Calculated properties

Formula  Space group  Method  Remark  Alloy formation enthalpy from the I4/m parent compounds Ga2Te5 and In2Te5 [meV/atom]
GaInTe5  I-4  DFT-PBE  doubtful: it includes the strain energy of another functional's geometry  4.398